Simulation summary

According to r²SCAN, a Zn atom (bonded to 4 O; 3.68 Å from the defect) at an O vacancy (charge +2; the missing O was bonded to 2 In, 1 Ga and 1 Zn; nearest metals Zn at 2.0 Å, In at 2.4 Å, Ga at 2.6 Å, In at 2.8 Å and Zn at 3.2 Å) in amorphous InGaZnO4 (cooled at 3 K/ps) (remark: such values missed their lab check; a learned potential made the glass) has a C_Q (e²qQ/h) of ⁶⁷Zn of -20.5 MHz and a quadrupolar asymmetry parameter ηQ of 0.78.